Simulation summary

Crystal & Case & Theory & Remark & Result \\
\hline
polar orthorhombic HfO$_{2}$ (S.G. 29, Pca21), 3.12% O site vacancies, uncompensated & (001) film at -2% biaxial strain, Hf32O62 cell, single domain, axis 1 the long one and 3 along the polarization as counted from fluorite & r²SCAN+rVV10 & not checked against measurements & d$_{33}$,eff of a clamped film along the film normal -2.71 pm/V \\
polar orthorhombic (Pca21) ZrO$_{2}$ with Zn on 3.12% of the cation sites and compensating vacancies on 1.56% of the O sites & (111) film at +2% biaxial strain, one quasi-random Zr31ZnO63 cell, single domain, axis 1 the long one and 3 along the polarization as counted from fluorite & LDA & not checked against measurements & d$_{33}$,eff of a clamped film along the film normal 3.88 pm/V \\
wurtzite AlN with Mg on 8.33% of the cation sites and Ti on 8.33% of the cation sites & (0001) film at +1% biaxial strain, one quasi-random Al40Mg4Ti4N48 cell, single domain & PBEsol & the same calculation in r2SCAN+rVV10 missed its lab check & d$_{33}$,eff of a clamped film along the film normal 8.63 pm/V \\
wurtzite AlN with Mg on 8.33% of the cation sites and Hf on 8.33% of the cation sites & (0001) film at +2% biaxial strain, one quasi-random Al40Mg4Hf4N48 cell, single domain & PBEsol & the same calculation in r2SCAN+rVV10 missed its lab check & d$_{33}$,eff of a clamped film along the film normal 11.69 pm/V \\
polar orthorhombic (Pca21) HfO$_{2}$ with Y on 6.25% of the cation sites and compensating vacancies on 1.56% of the O sites & (111) film at +3% biaxial strain, one quasi-random Hf30Y2O63 cell, single domain, axis 1 the long one and 3 along the polarization as counted from fluorite & PBEsol & not checked against measurements; functionals disagree widely & d$_{33}$,eff of a clamped film along the film normal 1.44 pm/V \\
w-AlN:In with In at 16.7% of cation sites & (0001) film at +3% biaxial strain, one quasi-random Al40In8N48 cell, single domain & LDA & the same calculation in r2SCAN+rVV10 missed its lab check & d$_{33}$,eff of a clamped film along the film normal 7.47 pm/V \\
polar orthorhombic (Pca21) ZrO$_{2}$ with Ga on 6.25% of the cation sites and compensating vacancies on 1.56% of the O sites & (001) film at 0% biaxial strain, one quasi-random Zr30Ga2O63 cell, single domain, axis 1 the long one and 3 along the polarization as counted from fluorite & r²SCAN+rVV10 & not checked against measurements & d$_{33}$,eff of a clamped film along the film normal -3.39 pm/V \\
polar orthorhombic (Pca21) Hf$_{0.5}$Zr$_{0.5}$O$_{2}$ with Mg on 3.12% of the cation sites and compensating vacancies on 1.56% of the O sites & (111) film at +1% biaxial strain, one quasi-random Zr16Hf15MgO63 cell, single domain, axis 1 the long one and 3 along the polarization as counted from fluorite & r²SCAN+rVV10 & not checked against measurements & d$_{33}$,eff of a clamped film along the film normal -1.04 pm/V \\
wurtzite AlN with Lu on 16.7% of the cation sites & (0001) film at +1% biaxial strain, one quasi-random Al40Lu8N48 cell, single domain & r2SCAN & the same calculation in r2SCAN+rVV10 missed its lab check & d$_{33}$,eff of a clamped film along the film normal 7.56 pm/V \\
polar orthorhombic (Pca21) ZrO$_{2}$ with Ce on 12.5% of the cation sites & (001) film at 0% biaxial strain, one quasi-random Zr28Ce4O64 cell, single domain, axis 1 the long one and 3 along the polarization as counted from fluorite & r²SCAN+rVV10 & not checked against measurements & d$_{33}$,eff of a clamped film along the film normal -5.00 pm/V \\
cation-deficient wurtzite AlN with 2.08% of cation sites vacant to compensate O on 6.25% of anion sites & (0001) film at +1% biaxial strain, Al47N45O3 cell, single domain & r2SCAN & the same calculation in r2SCAN+rVV10 missed its lab check & d$_{33}$,eff of a clamped film along the film normal 4.81 pm/V \\
wurtzite AlN:Sc with 50% cation substitution and Sc columns running along the c axis & stress-free, Al24Sc24N48 cell, single domain & LDA & functionals disagree widely & effective piezoelectric coefficient d33,f of a clamped film along c 43.51 pm/V \\
w-AlN:Y with Y at 33.3% of cation sites & (0001) film at +1% biaxial strain, one quasi-random Al32Y16N48 cell, single domain & PBEsol & the same calculation in r2SCAN+rVV10 missed its lab check & d$_{33}$,eff of a clamped film along the film normal 12.19 pm/V \\
w-AlN:In with In at 33.3% of cation sites & (0001) film at -2% biaxial strain, one quasi-random Al32In16N48 cell, single domain & PBEsol & the same calculation in r2SCAN+rVV10 missed its lab check & d$_{33}$,eff of a clamped film along the film normal 2.77 pm/V \\
w-GaN:Sc with Sc at 25% of cation sites & (0001) film at +1% biaxial strain, one quasi-random Ga36Sc12N48 cell, single domain & r2SCAN & the same calculation in r2SCAN+rVV10 missed its lab check & d$_{33}$,eff of a clamped film along the film normal 6.86 pm/V \\
w-AlN:Gd with Gd at 33.3% of cation sites & (0001) film at -2% biaxial strain, one quasi-random Al32Gd16N48 cell, single domain & r2SCAN & the same calculation in r2SCAN+rVV10 missed its lab check & d$_{33}$,eff of a clamped film along the film normal 4.70 pm/V \\